DFT results

Within r2SCAN meta-GGA, the oxygen vacancy after addition of 2 H in the near-interface region of Al2O3 (amorphous) on In2O3(001) (bixbyite) (a-Al2O3 side of interface 1, d = 5.2 Å) (remark: one site in one model; a nearby site is lower; a lower state of another sort isn't counted; a lower structure may be missing; the passivant doesn't stay bonded at the defect; includes a wider rearrangement of the stack; not checked against measurements) is found to have a binding energy (positive if bound) relative to 2 separate atoms of interstitial H 4.9 Å into the amorphous Al2O3 (Fermi level at the VBM of bixbyite In2O3) of 1.16 eV.